{"compound": "interstitial C near the interface of SiO2 on the polar faces of 4H-SiC", "system": "6.8 Å into the 4H-SiC from interface 1, the Si face, (0001), of 4H-SiC against SiO2, bonded to 1 C + 2 Si at charge +2, bonded to 1 C + 3 Si at charge -2", "method": "HISS", "remark": "one site in one model; shallow levels aren't counted; a lower state of another sort isn't counted", "favored charge state with the Fermi energy at the 4H-SiC VBM [e]": 2, "thermodynamically stable charge state with the Fermi level at the 4H-SiC CBM [e]": -2}
{"compound": "O vacancy in the near-interface region of crystalline monoclinic HfO2(001) on amorphous SiO2", "system": "d = 1.5 Å from interface 1 into the monoclinic HfO2 layer, site with 3 Hf nearest neighbours", "method": "HSE06", "remark": "one site in one model; this method missed its lab check", "one third of the trace of the 177Hf hyperfine tensor A, atom with the most spin, charge state -1 [MHz]": 53.7}
{"compound": "baddeleyite-type HfO2", "system": "W dopant on a Hf site, charge -2, spin 1, about C1 symmetry, nucleus: O with 2 Hf at 2.00 to 2.09 Å and 1 W at 2.03 Å, 2.03 Å from the atom with the most spin", "method": "r2SCAN on HSE06 geometries", "remark": "this charge is never the stable one; in a test radical the isotropic part was over 25% off the all-electron value", "¹⁷O isotropic hyperfine coupling constant [MHz]": -1.67, "¹⁷O axial hyperfine parameter b with A∥ = a + 2b [MHz]": 2.12}
{"compound": "GaAs(110), with one OH on each top Ga and one H on each top As", "system": "etch step *Ga + *AsH2 + HF(g) → *Ga-F + AsH3(g) (HF turning AsH2 into AsH3; once the site has reacted with 1 HF), lateral cell area of 1.35 nm²", "method": "rev-vdW-DF2//r2SCAN+rVV10", "remark": "not checked against measurements; a higher saddle may lie on the way; a lower path may exist; a surface atom is also pulled from its site; the saddle covers only a later part of the step; the saddle covers only part of the step; the surface is metastable, as it has a lower form", "barrier for the reverse step, starting from the adsorbed products [eV]": 0.21}
{"compound": "gaseous WOCl4(SMe2)", "system": "name: tetrachloro(dimethyl sulfide)oxotungsten", "method": "binary-encounter-Bethe (BEB) theory on Hartree-Fock orbitals with an ωB97M-V threshold", "remark": "not checked against measurements; Hartree-Fock's electronic state may differ from DFT's", "total cross section for ionization by electron impact at 70 eV [Å²]": 25.4, "total cross section for ionization by electron impact at 100 eV [Å²]": 24.8, "total cross section for ionization by electron impact at 200 eV [Å²]": 19.6, "total cross section for ionization by electron impact at 500 eV [Å²]": 11.5, "total cross section for ionization by electron impact at 1000 eV [Å²]": 6.96}
{"compound": "polar orthorhombic HfO2 (space group 29) with cation-site Mg at 3.12% and compensating O vacancies on 1.56% of the O sublattice", "system": "(001) thin film under 0% epitaxial strain, equal biaxial, one Hf31MgO63 SQS supercell, single-domain, Cartesian 1 along the longest lattice vector of the polar cell, 3 along +P with fluorite as the zero of polarization", "method": "r2SCAN", "remark": "not checked against measurements", "elastic modulus C44 [GPa]": 90, "elastic modulus C55 [GPa]": 84, "elastic modulus C66 [GPa]": 125}
{"compound": "(01-12) GaF3 at the fivefold site", "system": "reaction Ga* + NH3(g) → Ga(NH3)* at a top Ga atom (originally bonded to 5 F), lateral cell area of 2.01 nm²", "method": "RPBE//r2SCAN+rVV10", "remark": "not checked against measurements", "energy of reaction for ligand uptake [eV]": -1.66}
{"compound": "Si–N bond-breaking reaction between HF and SiF2-NH in the Si3N4 model ring SiF2NH(SiH2NH)2 under aqueous conditions", "system": "associative pathway, 3 additional explicit waters, etchant concentration 1 mol/L", "method": "ωB97M-V/SMD//B3LYP-D4", "remark": "this method missed its lab check", "E_el(INT3, adduct) − E_el(separated reactants) [kJ mol⁻¹]": -87.7, "electronic energy ΔE of transition state 4 (Si–N bond rupture) referenced to the free reactants [kJ mol⁻¹]": -62.5, "ΔE_el(separated reactants → product complex) [kJ mol⁻¹]": -140.0}
{"compound": "the reaction BH2* → BH* + H* on Ru(10-11)", "method": "harmonic transition-state theory on r2SCAN+rVV10//rev-vdW-DF2", "remark": "the same calculation in rev-vdW-DF2 missed its lab check on barriers", "log10 of the forward rate constant in s⁻¹ at 200 °C": 12.2, "log10 of the forward rate constant in s⁻¹ at 300 °C": 12.4, "log10 of the forward rate constant in s⁻¹ at 400 °C": 12.5, "log10 of the site-normalized backward rate constant in s⁻¹ at unit coverages, 300 °C": 8.4}
{"compound": "O-site vacancy in amorphous quaternary In–Ga–Zn–O, In:Ga:Zn = 3:1:2", "system": "realization no. 3 of the 168-atom cell, electron chemical potential at the CBM, atomic reference ½O2", "method": "DD-PBE0", "remark": "a learned potential made the glass; not checked against measurements; corrected for the glass's own relaxation", "formation energy of the most stable site plus percolation barrier for migration, charge +2 [eV]": 3.98}
{"compound": "Sc-doped wurtzite AlN with Sc on 16.7% of cation sites, confined to alternate (0001) planes", "system": "variable-cell relaxation to zero stress, Al40Sc8N48 supercell", "method": "HSE06", "remark": "the same calculation in r2SCAN+rVV10 missed its lab check", "ε_∞,⊥": 4.47, "electronic dielectric constant along [0001]": 4.61}
{"compound": "gaseous IrCp(CO)(CNMe)", "system": "CNMe: methyl isocyanide", "method": "ωB97M-V//PBE0-D3(BJ)", "ground-state spin multiplicity (2S+1)": 1}
{"compound": "SiF4 adsorbed on the Ni/Si termination of NiSi(111)", "method": "rev-vdW-DF2", "remark": "this method missed its lab check on binding energies", "harmonic free energy of adsorption at 10 Pa and 200 °C [eV]": 0.85, "harmonic free energy of adsorption at 10 Pa and 300 °C [eV]": 1.06, "harmonic free energy of adsorption at 10 Pa and 400 °C [eV]": 1.27}
{"compound": "the gas-phase reaction CH3N(CH3)CH2C(CH3)O → CH3N(CH2)CH3 + CH3CO", "method": "PBE0-D3(BJ)", "remark": "not checked against measurements", "enthalpy of reaction at 298 K [kJ mol⁻¹]": 298.2, "entropy change on reaction at a temperature of 298 K and a pressure of 1 bar [J/(mol K)]": 193}
{"compound": "gas-phase reaction Pb(OiPr)4 → Pb(OH)(OiPr)3 + propene", "method": "ωB97M(2)//PBE0-D3(BJ)", "remark": "not checked against measurements", "enthalpy of reaction at 298 K [kJ mol⁻¹]": 71.6}
{"compound": "anatase O2Ti", "space_group": "I4_1/amd", "system": "Cu dopant on a Ti site, charge +1, spin 2, about Cs symmetry, nucleus: O with 1 Cu at 2.04 Å and 2 Ti at 2.08 to 2.15 Å, 2.04 Å from the atom with the most spin", "method": "PBEsol on HSE06 geometries", "remark": "a lower, rearranged state exists", "¹⁷O isotropic hyperfine coupling constant [MHz]": -13.6, "¹⁷O axial hyperfine parameter b with A∥ = a + 2b [MHz]": -20.8, "¹⁷O quadrupolar coupling constant C_Q [MHz]": -7.79, "atomic spin population (Voronoi partitioning) [electrons]": 0.842}
{"compound": "bare TiN(100)", "system": "surface Ti atom (bonded to 5 N, and to Cl of the adsorbate; 0.1 Å below the adsorbate-free surface's top heavy atom; one of 3 alike) beside intact adsorbed BCl3, coverage 0.86 per nm²", "method": "r2SCAN ΔSCF on r2SCAN+rVV10 geometries", "remark": "its lab check passed, but had no case like this", "ΔBE(Ti 2p3/2) vs. the substrate peak [eV]": 0.05, "ΔBE_initial(Ti 2p3/2) vs. substrate peak [eV]": 0.17, "Ti 2p3/2 final-state shift vs. the substrate line [eV]": -0.12}
{"compound": "Mo", "space_group": "Im-3m", "system": "W on Mo's site at the 1/2⟨111⟩ edge dislocation, Burgers vector 1/2⟨111⟩, line along ⟨112⟩, glide plane (110), one defect per 7.7 Å of line", "method": "PBEsol", "distance between W and its closest neighboring atom in the bulk [Å]": 2.71, "Löwdin partial charge of W in bulk material [e]": 0.13}
{"compound": "single interstitial Co atom in a-GeSe2", "system": "0 charge state, average over supercells", "method": "PBEsol on r2SCAN geometries", "remark": "not checked against measurements; a learned potential made the glass; charge or spin leaves the guest in some cells; the guest binds to a flaw of the glass in some cells; an electronic state is unsure", "E_m for migration 10 Å away from the lowest-energy site [eV]": 1.84}
{"compound": "amorphous In-Ga oxide (In:Ga = 1:1)", "system": "In atom (neighbours O at 2.05, 2.05, 2.08 and 2.25 Å; nearest metal Ga at 3.03 Å; 1.97 Å from the defect) with the most spin in its sphere at an O vacancy (charge +1; the missing O was bonded to 3 In; nearest metals In at 2.0 Å, In at 2.0 Å, In at 2.4 Å, Ga at 3.2 Å and In at 3.5 Å)", "method": "r2SCAN", "remark": "not checked against measurements; a learned potential made the glass; this method's Ga and In couplings were 30 to 70% too small in two measured radicals; the isotropic part lacks core polarization; this form is never the stable one in HSE06", "isotropic part of the ¹¹⁵In hyperfine tensor [MHz]": 1972, "principal value of A(¹¹⁵In) with the smallest magnitude [MHz]": 1913, "¹¹⁵In A-tensor principal value (middle by absolute value) [MHz]": 1919, "¹¹⁵In hyperfine coupling tensor principal component (largest in magnitude) [MHz]": 2083}
{"compound": "incorporated water (one molecule, as H2O or two hydroxyls) in amorphous In-Ga-Zn-O with [In]:[Ga]:[Zn] = 2:1:3", "system": "at a site beside a void where it rests at charge 0 as two hydroxyls, with O bonded to Zn at 2.08 Å, In at 2.20 Å, In at 2.30 Å, and O bonded to Zn at 2.00 Å, Zn at 2.01 Å, Zn at 2.31 Å", "method": "HSE06 (relaxed in HSE06)", "remark": "a learned potential made the glass; not checked against measurements, and a related check on crystals missed; one site in one model; includes a lasting rearrangement of the glass", "relative energy of the two-OH form (intact molecule taken as zero) [eV]": -0.47}
{"compound": "rhombohedral LiNbO3", "space_group": "R3c", "system": "LiNbO3-type phase, compressed in the [10-10] direction under uniaxial stress conditions", "method": "RPBE", "remark": "not checked against measurements; in r2SCAN an instability sets in before the peak; the crystal gives way abruptly", "ideal compressive strength σ_c (first local maximum in true stress) [GPa]": 37.0, "engineering compression strain ε_peak corresponding to the peak stress [%]": 17.5}
{"compound": "peroxide O-O dimer (self-trapped holes, defect charge +2) in amorphous In-Ga-O (2:1 In:Ga)", "system": "on atoms up to a few Å from an O site at the VB top, whose original bonds to In measured 2.14, 2.19, 2.20 and 2.27 Å", "method": "r2SCAN", "remark": "a learned potential made the glass; not checked against measurements, and a related check on crystals missed; one site in one model", "trap depth E_c − E_t (2+/0) [eV]": 0.97, "trap level E_t − E_v (2+/0) [eV]": 0.43}
{"compound": "Al_Hf–V_O complex at the 180° (010) domain wall in orthorhombic Pca2_1 Hf0.5Zr0.5O2", "system": "polar layers in register with no change of tetragonal pattern, alternating cation planes normal to c, complex with q = +1 at (0, 0, 0) and (-0.25, -0.25, -0.25) referred to the non-polar parent cell, O site in 3-fold coordination, domain boundary area of 53 Å² per complex, boundary moving while oxygen ions remain in their cation tetrahedra", "method": "HSE06 on r2SCAN+rVV10 geometries", "remark": "not checked against measurements", "energy barrier for moving the defect-free domain wall over the same wall area [eV]": 0.145}
{"compound": "Pca2₁ Hf0.5Zr0.5O2 with 3.12% Gd on cation sites and 1.56% F on anion sites", "system": "zero stress, single Zr16Hf15GdO63F SQS, homogeneous polarization switching via Pbcm, O ions crossing the cation planes", "method": "LDA", "remark": "the same calculation in r2SCAN+rVV10 missed its lab check; real films switch at far lower fields", "homogeneous-switching coercive field from the path's steepest slope, forward [MV/cm]": 16.1, "intrinsic E_c from the steepest slope of the path (backward) [MV/cm]": 16.1}
{"compound": "O at the coincidence interface of Ir(111) with N-terminated WC-type TaN(0001)", "system": "one solute atom per 1.02 nm², matched at 16:13 surface cells, rotated by 13.9°, TaN strained by 2.7% and 2.7%", "method": "RPBE", "remark": "the same calculation in r2SCAN missed its lab check; an idealized interface, with no sites tried inside the TaN; the fracture surfaces are metastable", "ΔW_sep per solute atom (Rice-Wang), solute on the TaN fracture surface, negative for embrittlement [eV]": -3.62}
{"compound": "the reaction C2H5* → C2H4* + H* on Si-terminated tetragonal WSi2(112)", "method": "harmonic transition-state theory on RPBE//rev-vdW-DF2", "log10 of the forward rate constant in s⁻¹ at 200 °C": -6.5, "log10 of the forward rate constant in s⁻¹ at 300 °C": -3.1, "log10 of the forward rate constant in s⁻¹ at 400 °C": -0.7, "log10 of the site-normalized backward rate constant in s⁻¹ at unit coverages, 300 °C": 0.7}
{"compound": "Pca2₁ HfO2 with 6.25% Y on cation sites and 3.12% F on anion sites", "system": "fully relaxed, single Hf30Y2O62F2 SQS", "method": "r2SCAN+rVV10", "remark": "not checked against measurements", "average high-frequency dielectric constant ε_∞": 4.63}
{"compound": "tetragonal (P42/nmc) ZrO2 with La on 12.5% of the cation sites and compensating vacancies on 3.12% of the O sites, with the dopants clustered on neighbouring sites", "system": "variable-cell relaxation to zero stress, Zr28La4O62 supercell", "method": "r2SCAN", "remark": "not checked against measurements; the tetragonal cell is distorted, and is tetragonal only on average", "calculated E_g (counting any defect levels) [eV]": 4.2}
{"compound": "reaction ScCl2(SH)⁺(g) → ScCl2⁺(g) + SH(g)", "method": "ωB97M-V//ωB97X-D3(BJ)", "remark": "not checked against measurements", "E_diss at 0 K [eV]": 1.42}
{"compound": "amorphous gallium zinc oxide with an atomic Ga:Zn ratio of 1:1", "system": "O atom (bonded to 2 Ga and 1 Zn; 3.30 Å from the defect) at interstitial H (charge -1; as a hydroxyl; nearest metals Ga at 2.2 Å, Ga at 2.4 Å, Zn at 2.4 Å, Zn at 2.6 Å and Zn at 2.7 Å)", "method": "r2SCAN", "remark": "not checked against measurements; a learned potential made the glass; metals trap two of the electrons, and in HSE06 such forms are almost never as stable as charge +1; includes a lasting rearrangement of the glass; without the cell's charged background, about 0.2 eV higher per unit of positive charge; with the core hole its sign may differ", "initial-state oxygen 1s core-electron binding energy minus its mean value in the film without defects [eV]": 0.09, "change in the atom's initial-state O 1s binding energy on introducing the defect [eV]": 0.01}
{"compound": "second transition state in the aqueous cleavage of the Si-N bond of Si(OH)3-N(SiH3)2 (a cluster model of silicon nitride) by acid hydrolysis with H3O⁺", "system": "3 further explicit waters, etchant at 1 mol/L, associative path; at this point: Si-N breaks and H transfer", "method": "B3LYP-D4/C-PCM", "Si(central)–N(leaving) bond length [Å]": 2.406, "imaginary frequency magnitude [1/cm]": 211}